Simulation summary

[HISS] 3C-SiC (F-43m), Ag on Si's site, net spin 3 μB at charge 0 and 2 μB at charge -1 (remark: the spin is unsure; such barriers missed their lab check, and real ones can be far lower): Marcus capture barrier (electron capture at charge 0) = 0.27 eV, Marcus capture barrier (hole capture at charge -1) = 2.35 eV
[HSE06 hybrid DFT] ZB GaAs, pair made of a Zn atom occupying a Ga lattice site and an As vacancy (ZnGa–VAs), total magnetic moment 1 μB for q = +1 and 0 μB for q = 0, metastable configuration at q = 0 (remark: one charge is never the lowest (negative U); one vibration describes it poorly; from an extrapolated curve; such barriers missed their lab check, and real ones can be far lower): Marcus capture barrier (hole capture at charge 0) = 0.14 eV
[DD-r2SCAN] Si-I, pair made of a substitutional In dopant and a substitutional Se dopant (InSi–SeSi), spin magnetic moments of 0 and 1 μB in charge states +1 and 0, respectively (remark: such barriers missed their lab check, and real ones can be far lower): Marcus capture barrier (electron capture at charge +1) = 0.22 eV
[r2SCAN meta-GGA] m-HfO₂, pair made of an In atom occupying a Hf lattice site and H at an interstitial site (In_Hf–Hᵢ), total magnetic moment 1 μB for q = -1 and 0 μB for q = -2, metastable configuration at q = -1 (remark: one charge is never the lowest (negative U); the pair isn't bound at some charges; the host also self-traps holes; such barriers missed their lab check, and real ones can be far lower): Marcus capture barrier (hole capture at charge -2) = 0.02 eV
[r2SCAN meta-GGA] bixbyite In₂O₃, pair made of H at an interstitial site and an O self-interstitial (Hᵢ–Oᵢ), spin magnetic moments of 1 and 0 μB in charge states 0 and -1, respectively (remark: one charge is never the lowest (negative U); from an extrapolated curve; such barriers missed their lab check, and real ones can be far lower): Marcus capture barrier (electron capture at charge 0) = 0.02 eV
[HISS] beta-Ga₂O₃ (#12), pair made of a N atom occupying an O lattice site and a Ga vacancy (NO–VGa), 4 O around the Ga site (mean 1.84 Å) and 3 Ga around the O site (mean 1.87 Å), M = 0 μ_B for charge -2, 1 μ_B for charge -3 (remark: one charge is never the lowest (negative U); a lower electronic state was found; the pair isn't bound at some charges; one vibration describes it poorly; from an extrapolated curve; such barriers missed their lab check, and real ones can be far lower): Marcus capture barrier (electron capture at charge -2) = 0.21 eV
[DD-r2SCAN] α-Al₂O₃ (#167), pair made of a C atom occupying an Al lattice site and an O vacancy (CAl–VO), total magnetic moment 0 μB for q = +1 and 1 μB for q = 0, metastable configuration at q = 0 (remark: one charge is never the lowest (negative U); such barriers missed their lab check, and real ones can be far lower): Marcus capture barrier (electron capture at charge +1) = 1.03 eV, Marcus capture barrier (hole capture at charge 0) = 2.32 eV
[HSE06 hybrid DFT] ZrHfO₄ (#7), Sb atom occupying a Hf lattice site (SbHf), spin magnetic moments of 0 and 1 μB in charge states +1 and 0, respectively (remark: one charge is never the lowest (negative U); such barriers missed their lab check, and real ones can be far lower): Marcus capture barrier (electron capture at charge +1) = 0.05 eV
[HSE06 hybrid DFT] zinc-blende GaP (#216), Ag atom occupying a Ga lattice site (AgGa), spin magnetic moments of 2 and 1 μB in charge states 0 and -1, respectively (remark: the spin is unsure; such barriers missed their lab check, and real ones can be far lower): Marcus capture barrier (hole capture at charge -1) = 0.22 eV
[r2SCAN meta-GGA] cubic C (#227), substitutional Na dopant (NaC), total magnetic moment 0 μB for q = +1 and 1 μB for q = 0, metastable configuration at q = 0 (remark: the spin is unsure; may be a broken-symmetry spin state; such barriers missed their lab check, and real ones can be far lower): Marcus capture barrier (hole capture at charge 0) = 2.24 eV
[r2SCAN meta-GGA] rutile TiO₂ (#136), Rh atom occupying a Ti lattice site (RhTi), spin magnetic moments of 1 and 0 μB in charge states 0 and -1, respectively (remark: depends on the cell's size; the host also self-traps holes; such barriers missed their lab check, and real ones can be far lower): Marcus capture barrier (hole capture at charge -1) = 0.01 eV